DFT results

| crystal | case | theory | remark | result |
|---|---|---|---|---|
| amorphous SiO₂ with 4.1 OH per 100 Å² of surface | reaction O-H* + HfCp2Me2 → O-Hf(C5H5)2Me* + CH4 (HfCp2Me2 = bis(cyclopentadienyl)dimethylhafnium), 1.45 nm² cell, gas at 10 Pa | transition-state theory on HSE06-D3(BJ)//r²SCAN+rVV10 | r2SCAN+rVV10 missed its lab check on sticking probabilities; a lower path may exist; one patch of a glass that a learned potential made; the slab has a lower form | E_a(from adsorbed state, 250 °C) in the Arrhenius rate law 0.43 eV; log10 of the first-order rate constant for reaction of the adsorbed species, in s⁻¹, at 250 °C 8.3; log10 of the back-reaction rate constant in s⁻¹ at 250 °C -7.3; log10 of the probability of reaction per gas-surface collision at 250 °C 0.0 |
| amorphous Al2O3 with 7.2 OH per nm² | reaction [C6H6N]* + MoCp2H2 → H* + [C6H6N]MoH(C5H5)2 (MoCp2H2 = bis(cyclopentadienyl)dihydridomolybdenum) at a full inhibitor layer of aniline (bound by aniline + OH* → C6H6N* + H2O; 4.5 per nm²), less one molecule per cell,, 1.11 nm² cell, gas at 10 Pa | transition-state theory on r²SCAN+rVV10 | not checked against measurements; from a constrained structure, not a true saddle; one patch of a glass that a learned potential made; the slab has a lower form; with estimated vibrations | E_a(from adsorbed state, 250 °C) in the Arrhenius rate law 2.98 eV; log10 of the prefactor of the reaction from the adsorbed state in s⁻¹ at 250 °C 12.3; log10 of the first-order rate constant for reaction of the adsorbed species, in s⁻¹, at 250 °C -16.4; log10 of the probability of reaction per gas-surface collision at 250 °C -28.0 |
| bare Ru(0001) | reaction Hf(NMe2)4 → C8H23HfN4* + H* (by C-H scission; Hf(NMe2)4 = tetrakis(dimethylamido)hafnium) at a full inhibitor layer of 3-hexyne (bound by hexyne → C6H9* + ½ H2; 3.2 per nm²), 1.57 nm² cell, gas at 10 Pa | transition-state theory on optB88-vdW//r²SCAN+rVV10 | not checked against measurements; with estimated vibrations | E_a(from adsorbed state, 250 °C) in the Arrhenius rate law 1.83 eV; log10 of the first-order rate constant for reaction of the adsorbed species, in s⁻¹, at 250 °C -9.0; log10 of the probability of reaction per gas-surface collision at 250 °C -18.9 |
| bare W(110) | reaction HfI4 → HfI3* + I* at a full inhibitor layer of pyridine (bound by pyridine → C5H4N* + ½ H2; 4.7 per nm²), 1.48 nm² cell, gas at 10 Pa | transition-state theory on rev-vdW-DF2//r²SCAN+rVV10 | not checked against measurements; from a constrained structure, not a true saddle; the inhibitors move aside, over an unknown barrier; with estimated vibrations | E_a(from adsorbed state, 250 °C) in the Arrhenius rate law 0.74 eV; log10 of the first-order rate constant for reaction of the adsorbed species, in s⁻¹, at 250 °C 5.0; log10 of the back-reaction rate constant in s⁻¹ at 250 °C 12.3; log10(forward TOF / s⁻¹) at 250 °C, without the back reaction -5.8 |
| amorphous Si₃N₄ surface with 4.3 NH₂ nm⁻² and 4.3 NH nm⁻² | reaction N-H* + HfCpCl3 → N-Hf(C5H5)Cl2* + HCl (HfCpCl3 = trichloro(cyclopentadienyl)hafnium), 1.16 nm² cell, gas at 10 Pa | transition-state theory on ωB97M-V//r²SCAN+rVV10 | r2SCAN+rVV10 missed its lab check on sticking probabilities; its edge-sharing tetrahedra may be unusually reactive; one patch of a glass that a learned potential made; the slab has a lower form | E_a(from adsorbed state, 250 °C) in the Arrhenius rate law 0.81 eV; log10 of the first-order rate constant for reaction of the adsorbed species, in s⁻¹, at 250 °C 4.3; log10 of the probability of reaction per gas-surface collision at 250 °C -0.9 |
| amorphous HfO₂ with 6.7 OH per 100 Å² of surface | reaction HfCl4 → HfCl3* + Cl* at a full inhibitor layer of acetic acid (bound by AcOH + OH* → C2H3O2* + H2O; 6.7 per nm²), 1.19 nm² cell, gas at 10 Pa | transition-state theory on optB88-vdW//r²SCAN+rVV10 | not checked against measurements; from a constrained structure, not a true saddle; one patch of a glass that a learned potential made; other bonds change too; with estimated vibrations | E_a(from adsorbed state, 250 °C) in the Arrhenius rate law 4.53 eV; log10 of the first-order rate constant for reaction of the adsorbed species, in s⁻¹, at 250 °C -30.5; log10 of the probability of reaction per gas-surface collision at 250 °C -35.2 |